rhombohedral Co₄Rh₃(112̄0) in R3̄m, 5.2 Å thick film by DFT (LDA) -> work function 4.6 eV
tetragonal Ga₂AuPt₂(100) in P4/mbm, 11.1 Å thick film by DFT (LDA) -> work function 5.1 eV
monoclinic Cu₄NiCo(010) in Cm, 3.7 Å thick film by DFT-r2SCAN -> work function 4.4 eV
tetragonal Pt₈Nb(001) in I4/mmm, 5.9 Å thick film by DFT-PBEsol -> work function 5.4 eV
In₂CuPd₈, slab cut parallel to the (100) plane, about 13 Å thick, orientation given in the ordered crystal's axes, with gallium in place of the outermost indium by DFT-PBEsol -> work function 4.8 eV
hexagonal Bi₃Se₃O(0001) in P6₃/m, 12.1 Å thick film by GAM -> work function 3.8 eV
orthorhombic InAg₂(010) in Pnma, 6.3 Å thick film by DFT (LDA) -> work function 4.4 eV
RuNi in P3m1, (11-20) surface, 6.6 Å film by DFT-r2SCAN -> work function 4.5 eV
tetragonal CuKFCl₂(100) in I4/mcm, 10.5 Å thick film by DFT-PBEsol -> work function 6.5 eV
La2NiGa6 in Fm-3m, (111) surface, 15.3 Å film by DFT-PBEsol -> work function 4.0 eV
cubic Zn₂Pd₆B(111) in Fm3̄m, 13.7 Å thick film by DFT-r2SCAN (remark: doubtful) -> work function 4.7 eV
rhombohedral Co₄Ir₃(112̄0) in R3̄m, 5.2 Å thick film by DFT-PBEsol -> work function 4.9 eV
monoclinic Ta₅Ti(100) in P2₁/m, 10.7 Å thick film by r2SCAN+D3(BJ) -> work function 3.9 eV
monoclinic AgPdS₄(010) in P2/c, 11.6 Å thick film by HISS -> work function 5.8 eV
monoclinic Al₂Ni(100) in C2/m, 19.2 Å thick film by DFT-PBEsol -> work function 4.5 eV
Fe2PtPd in P4/mmm, (110) surface, 9.5 Å film by DFT-PBEsol -> work function 4.8 eV
Cs3PtO4 in I4/mmm, (100) surface, 6.7 Å film by DFT-r2SCAN -> work function 3.8 eV
RbSb2 in C2/m, (110) surface, 4.0 Å film by DFT-PBEsol -> work function 3.3 eV
Au₂Sr₃Ge₂, slab cut parallel to the (001) plane, about 14 Å thick, orientation given in the ordered crystal's axes, with barium in place of the outermost strontium by DFT-r2SCAN -> work function 2.5 eV
cubic VNb₃(110) in Fm3̄m, 9.1 Å thick film by DFT (LDA) -> work function 4.8 eV
rhombohedral Pd₄W(101̄1) in R3̄m, 7.1 Å thick film by DFT-PBEsol -> work function 4.9 eV
tetragonal Al₂CuSc₃(101) in P4/mmm, 12.3 Å thick film by DFT-PBEsol -> work function 3.5 eV
orthorhombic Zn₃AgRh₂(010) in Cmmm, 19.0 Å thick film by DFT-r2SCAN -> work function 4.7 eV
orthorhombic CuNi₂Ti(100) in Pmmn, 6.3 Å thick film by HSE12s -> work function 4.4 eV